r²SCAN run on cobalt titanium iodide (CoTi3I2) (space group P6_3mc) finished: magnetic moment = 0.17 Bohr magnetons per atom
HSE run on Zr4Hf3SiO16 (space group P-42m) finished: magnetic moment = 0.00 Bohr magnetons per atom
r²SCAN run on Mn-Ni-Zn compound Mn3Ni2Zn (space group P4/mmm) finished: magnetic moment = 2.23 Bohr magnetons per atom
r²SCAN run on barium gallium oxide (Ba3GaO5) (space group I4/mcm) finished: magnetic moment = 0.11 Bohr magnetons per atom
HSE run on Al6RbCsGe2Sb4 (space group C2/c) finished: magnetic moment = 0.00 Bohr magnetons per atom
r²SCAN+rVV10 run on molybdenum sulfide (Mo2S3) (space group P-1) finished: magnetic moment = 0.00 Bohr magnetons per atom
r²SCAN run on Li-Au-Sn compound LiAu2Sn2 (space group Pmmn) finished: magnetic moment = 0.00 Bohr magnetons per atom
r²SCAN run on Mg2CdAs2 (space group I41/acd) finished: magnetic moment = 0.00 Bohr magnetons per atom
GGA-PBEsol run on Nb4Ti4Ba4KRb3O24 (space group R3m) finished: magnetic moment = 0.00 Bohr magnetons per atom
r²SCAN+rVV10 run on Zn4KAs2P (space group R-3m) finished: magnetic moment = 0.00 Bohr magnetons per atom
GGA-PBEsol run on CaSc3V2Mo2C8 (space group P3m1) finished: magnetic moment = 0.00 Bohr magnetons per atom
r²SCAN run on chalcopyrite GaAgTe2 finished: magnetic moment = 0.00 Bohr magnetons per atom
HSE run on CrMo2B6P12 (space group P-62m) finished: magnetic moment = 0.00 Bohr magnetons per atom
r²SCAN run on Be7Al2SiB2O15 (space group R3m) finished: magnetic moment = 0.00 Bohr magnetons per atom
r²SCAN run on silver indium gallium oxide (Ag2InGaO4) (space group P-3m1) finished: magnetic moment = 0.00 Bohr magnetons per atom
r²SCAN run on zirconium beryllium boride (ZrBeB) (space group P6_3/mmc) finished: magnetic moment = 0.00 Bohr magnetons per atom
r²SCAN run on BaMgF4 (space group Cmc21) finished: magnetic moment = 0.00 Bohr magnetons per atom
r²SCAN run on K2SiN2 (space group Ibam) finished: magnetic moment = 0.00 Bohr magnetons per atom
r²SCAN+rVV10 run on strontium titanium tantalum oxide (Sr2TiTaO6) (space group Fm-3m) finished: magnetic moment = 0.00 Bohr magnetons per atom
r²SCAN+rVV10 run on GaAlSb2 (space group R3m) finished: magnetic moment = 0.00 Bohr magnetons per atom
r²SCAN+rVV10 run on ScSiS3 (space group P-31m) finished: magnetic moment = 0.00 Bohr magnetons per atom
r²SCAN+U run on titanium tungsten oxide (TiW18O38) (space group C2) (remark: the magnetic order is undecided) finished: magnetic moment = 0.63 Bohr magnetons per atom
r²SCAN run on AuYLaLiO6 (space group P2_1) finished: magnetic moment = 0.00 Bohr magnetons per atom
r²SCAN+U run on thallium titanium vanadium oxide (TlTiVO5) (space group P2_12_12_1) finished: magnetic moment = 0.00 Bohr magnetons per atom